{"formula": "vertical CaFI/Bi₂Se₃ heterostructure of monolayers", "xc": "HSE06 with r²SCAN's spin-orbit shift", "calculated E_g(Bi₂Se₃) [eV]": 0.915, "calculated E_g(CaFI) [eV]": 5.25}
{"formula": "Ir(111)/single-layer HfS₂ contact", "xc": "r²SCAN+rVV10 with HSE06 band edges", "remark": "this method failed a lab check: a barrier's change between two contacts, against spectra", "n-type barrier height [eV]": 0.568, "p-type barrier height [eV]": 1.48}
{"formula": "ZnGeN₂(010) on top of Cu₂ZnSnS₄(001), fit 3", "xc": "r²SCAN+rVV10", "work of separation W_sep [J/m²]": 1.83, "shortest interfacial contact distance [Å]": 1.89, "potential step due to the interface dipole [eV]": 0.893}
{"formula": "AlNbO₄(001)/BaSnO₃(100) heterojunction", "xc": "r²SCAN+rVV10 with HSE06 band edges", "valence band offset of AlNbO₄ with respect to BaSnO₃ [eV]": -1.09, "conduction band offset of AlNbO₄ with respect to BaSnO₃ [eV]": 1.44}
{"formula": "K₂Se(111) on top of ErAuSn(110)", "xc": "r²SCAN+rVV10", "work of separation W_sep [J/m²]": 0.610, "shortest interfacial contact distance [Å]": 2.88, "potential step due to the interface dipole [eV]": -2.93}
{"formula": "Mo₃Ga(100) on top of Zr₃GeO₈(001)", "xc": "r²SCAN+rVV10", "remark": "this method failed a lab check: work of separation", "work of separation W_sep [J/m²]": 1.95}
{"formula": "YGe(001) on top of TmTl(110)", "xc": "r²SCAN+rVV10", "work of separation W_sep [J/m²]": 1.90, "shortest interfacial contact distance [Å]": 2.75, "work function of YGe minus that of TmTl [eV]": -0.479}
{"formula": "NbFeSb(110) on top of Ge(110)", "xc": "r²SCAN+rVV10", "work of separation W_sep [J/m²]": 3.07, "shortest interfacial contact distance [Å]": 2.33, "potential step due to the interface dipole [eV]": -0.113}
{"formula": "vertical InOCl/Cu₂WS₄ heterostructure of monolayers", "xc": "HSE06 with r²SCAN's spin-orbit shift", "calculated E_g(Cu₂WS₄) [eV]": 2.48, "calculated E_g(InOCl) [eV]": 4.25}
{"formula": "Mo₃Re deposited on a-HfSiO₄", "xc": "r2SCAN", "remark": "a learned potential made the glass; this method failed a lab check: effective work function on HfO₂", "effective work function of the metal on the dielectric [eV]": 4.10}
{"formula": "junction between AlₓGa₁₋ₓAs (x = 0.4375) and Ge₁₋ₓSnₓ (x = 0.125) on Ge(110)", "xc": "HSE06 with spin–orbit coupling", "remark": "this method failed a lab check: barrier for electrons", "conduction band offset of Ge₀.₈₇₅Sn₀.₁₂₅ with respect to Al₀.₄₃₇₅Ga₀.₅₆₂₅As [eV]": -0.513}
{"formula": "monazite-type CaSO₄", "xc": "HSE06", "calculated E_g [eV]": 8.32}
{"formula": "ZnSe(110)/LiBr(110) heterojunction, fit 3", "xc": "r²SCAN+rVV10 with HSE06 band edges", "valence band offset of ZnSe with respect to LiBr [eV]": 1.76, "conduction band offset of ZnSe with respect to LiBr [eV]": -2.03}
{"formula": "VS₂/single-layer SnSe₂ contact", "xc": "r²SCAN+rVV10 with HSE06 band edges", "remark": "this method failed a lab check: a barrier's change between two contacts, against spectra", "n-type barrier height [eV]": 0.453, "p-type barrier height [eV]": 0.982}
{"formula": "Zn(0001)/single-layer WS₂ contact", "xc": "r²SCAN+rVV10", "unrelaxed work of separation W_sep [J/m²]": 0.405, "vertical separation d_z at the interface [Å]": 3.24, "work function Φ of the contact [eV]": 4.36, "vacuum level (VL) shift due to the added sheet [eV]": 0.107}
{"formula": "ZrOS(100)/CaS(100) heterojunction", "xc": "r²SCAN+rVV10 with HSE06 band edges", "valence band offset of ZrOS with respect to CaS [eV]": 0.0424, "conduction band offset of ZrOS with respect to CaS [eV]": 0.129}
{"formula": "Ba2S3", "sg": "I41md", "xc": "HSEsol", "total magnetic moment per atom [μ_B/atom]": 0.00}
{"formula": "Sb₂Te₂Se(0001) on top of cubic C(111)", "xc": "r²SCAN+rVV10", "shortest interfacial contact distance [Å]": 2.41}
{"formula": "Co₂B(101) on top of Au(111)", "xc": "r²SCAN+rVV10", "work of separation W_sep [J/m²]": 2.94, "shortest interfacial contact distance [Å]": 2.21, "work function of Co₂B minus that of Au [eV]": -0.745}
{"formula": "Cmcm CsCuO(100) on R3m InGaZnO4(11-20)", "xc": "r²SCAN+rVV10 with HSE06 band edges", "valence band offset of CsCuO with respect to InGaZnO₄ [eV]": 2.00, "conduction band offset of CsCuO with respect to InGaZnO₄ [eV]": 1.20}
{"formula": "Al(100)/single-layer ZrS₂ contact", "xc": "r²SCAN+rVV10 with HSE06 band edges", "remark": "this method failed a lab check: a barrier's change between two contacts, against spectra", "n-type barrier height [eV]": 0.379, "p-type barrier height [eV]": 1.61}
{"formula": "YNiSb(110) on top of AgI(110)", "xc": "r²SCAN+rVV10", "work of separation W_sep [J/m²]": 1.48, "shortest interfacial contact distance [Å]": 2.70, "potential step due to the interface dipole [eV]": -0.881}
{"formula": "vertical CdI₂/PtS₂ heterostructure of monolayers", "xc": "r²SCAN+rVV10 with HSE06 band edges", "conduction band offset of CdI₂ with respect to PtS₂ [eV]": 0.680}
{"formula": "BiAlO₃(112̄0) on top of Ge₂ON₂(110)", "xc": "r²SCAN+rVV10", "work of separation W_sep [J/m²]": 1.73, "shortest interfacial contact distance [Å]": 1.75, "potential step due to the interface dipole [eV]": -0.796}
{"formula": "Sn(100) on top of Zr₃O(0001)", "xc": "r²SCAN+rVV10", "work of separation W_sep [J/m²]": 3.39, "shortest interfacial contact distance [Å]": 3.04, "work function of Sn minus that of Zr₃O [eV]": -0.170}
{"formula": "Pt(100) on top of WO₃(001)", "xc": "r²SCAN+rVV10", "remark": "this method failed a lab check: work of separation", "work of separation W_sep [J/m²]": 0.709}
{"formula": "stack of two GeS monolayers", "xc": "r²SCAN+rVV10", "remark": "this method failed a lab check: normal stiffness", "interfacial normal stiffness [GPa/nm]": 81.6}
{"formula": "amorphous Mg0.6Y0.4O1.2 on GaN", "xc": "r2SCAN", "remark": "a learned potential made the glass", "insulator mass density ρ [g cm⁻³]": 3.97, "ε_inf (insulator)": 3.34}
{"formula": "Lu3Al on amorphous Al2O3", "xc": "r2SCAN", "remark": "a learned potential made the glass", "work function Φ of the detached electrode [eV]": 3.07, "unrelaxed work of separation [J/m²]": 4.04}
{"formula": "hexagonal BN(0001) on top of HgCdTe₂(100) [zincblende (110)], fit 2", "xc": "r²SCAN+rVV10", "work of separation W_sep [J/m²]": 0.213, "shortest interfacial contact distance [Å]": 3.58, "potential step due to the interface dipole [eV]": -0.127}
{"formula": "HfNi2Al5", "sg": "I4/mmm", "xc": "r2SCAN", "exothermicity of the reaction with Mg(s) [eV per Mg atom]": 0.00, "mass of Mg taken up in step 1 relative to initial sample mass [%]": 0.0}
{"formula": "MgB₂(101̄1) contact on PdSe₂(001)", "xc": "r²SCAN+rVV10 with HSE06 band edges", "remark": "this method failed a lab check: a barrier's change between two metals on one substrate", "p-type barrier height [eV]": 0.274}